{"formula": "ordered InTe0.4Se0.2S0.4", "sg": "C2/m", "case": "neutral S_i defect, 30 atoms per supercell, pure elements as reference", "xc": "r2SCAN meta-GGA", "defect formation energy [eV]": 0.46}
{"formula": "A15 Nb3Ge", "sg": "Pm-3n", "case": "Ti substituting for Ge, 1 in 8", "xc": "r2SCAN meta-GGA", "density of states within about 0.4 eV of the Fermi level [states/eV per atom]": 0.961}
{"formula": "FePt3Cu2", "sg": "Cmmm", "case": "(010) surface, 17.5 Å film", "xc": "HSE06 hybrid DFT", "net moment [μB per atom]": 0.76}
{"formula": "ordered AlTeBr0.5I0.5", "sg": "Cm", "xc": "HSE06+D3(BJ)", "theoretical widest gap near the Fermi level [eV]": 2.591, "theoretical gap between filled and empty levels [eV]": 2.591}
{"formula": "Rb2KRhF6 (110)", "sg": "Fm-3m", "case": "slab thickness = 6.3 Å", "xc": "HSE06 hybrid DFT", "ionization potential [eV]": 5.77}
{"formula": "ZnV2O6", "sg": "Amm2", "case": "neutral Zn_i defect, periodic cell with 36 atoms", "xc": "PBEsol+DMFT", "largest lasting moment of a d shell in the paramagnet [μB]": 1.007, "largest instantaneous moment of a d shell [μB]": 1.661}
{"formula": "Ca2RhF8", "sg": "C2/m", "xc": "SevenNet-l3i5 (machine-learned potential)", "volume [Å³ per atom]": 14.2}
{"formula": "Ca2AsH", "sg": "Cmcm", "case": "Sc_Ca defect (12-fold site), 1 out of 16", "xc": "DFT (PBEsol)", "substitution energy [eV]": 0.33}